Calculated properties

ZrGe7O16 in C2; HSE06; calculated band gap E_g 5.73 eV
Ni3Ge2Si in Pmmn; r²SCAN; cell volume per atom 12.4 A^3/atom
YPt4Ge3 in P4/mmm; GGA-PBEsol; ΔH_f -0.66 eV/atom
Na2Ca6Mn8Si15H3O42(BO3) in P1; r2SCAN+U; net magnetization 0.00 Bohr magnetons per atom
Ni22Ge7S4 in Cm; r2SCAN+rVV10; volumetric mass density 7.74 g/cm^3; signed distance to the hull of all other phases (positive above) 45 meV per atom; atomisation energy per atom 4.79 eV/atom; Fermi-level density of states 0.43 per eV per atom
Li2NdCuOSeS in P4/nmm; r2SCAN+rVV10; cell volume per atom 16.5 A^3/atom
AcBi12Sc11O36 in P1; r2SCANh; cell volume per atom 13.9 A^3/atom
La5Sn4 in Pnma; r²SCAN; shear modulus G 23 GPa; E 60 GPa
Ti4Ta2O13 in P2/m; r²SCAN; net magnetization 0.00 Bohr magnetons per atom
LaFeGe2 in P-1; r²SCAN; cell volume per atom 20.2 A^3/atom
Cu2InAlSe4 in I-4; HSE06; calculated band gap E_g 1.50 eV
Y(NH2)3 in R-3; r²SCAN; ΔH_f -0.69 eV/atom
LuVO3 in Pnma; r²SCAN; volumetric mass density 8.36 g/cm^3; signed distance to the hull of all other phases (positive above) -13 meV per atom; atomisation energy per atom 6.77 eV/atom
Ta5W2C5 in I4/mmm; r²SCAN; cell volume per atom 12.0 A^3/atom
Li3V4O12 in P-1; r2SCAN+rVV10; bulk modulus B 88 GPa
Mn4FeCr7N12 in P4mm; r²SCAN; ΔH_f -0.68 eV/atom